r²SCAN+rVV10 predicts that AgGaP₂S₆ (space group P2/c, no. 13) has an atomic volume of 20.7 Å3/atom.
Experiment gives MnV2O6 (C2/m) a formation enthalpy of -477.9 kcal/mol (298 K, calorimetry). DFT-r2SCAN predicts that MnV₂O₆ (manganese metavanadate) (space group C2, no. 5) has a ΔE_f of -2.39 eV atom⁻¹.
DFT-HSE06 gives KPF6 (space group R-3) a calculated E_g^dir of 10.29 eV.
DFT-PBE gives V₅Pd (space group F4̄3m, no. 216) a ΔE_f of 0.07 eV atom⁻¹.
r²SCAN+rVV10 predicts that TlAgTe2 (space group I-42d) has a magnetic moment per atom of 0.00 μB/atom.
DFT-r2SCAN predicts that SrCaPd (space group Pnma, no. 62) has a volumetric mass density of 4.35 g/cm3, an energy above the convex hull of competing phases of 14 meV per atom, an energy of cohesion of 3.15 eV atom⁻¹ and a DOS at the Fermi level of 0.41 per eV per atom.
the RPA on formation and cohesion (on PBEsol's orbitals) gives h-TiAl₂ (remark: from hcp Ti) a RPA energy of formation ΔE_f of -0.43 eV atom⁻¹.
r²SCAN+rVV10 gives InSiSe₃ (space group R3̄, no. 148) a volumetric mass density of 5.05 g/cm3, an energy above the convex hull of competing phases of -53 meV per atom and an energy of cohesion of 3.73 eV atom⁻¹.